Simulation summary

CdCr2SnO6 (space group R3, No. 146) / r2SCAN / softest optical mode frequency at q = 0 (negative if unstable): 115.3 cm-1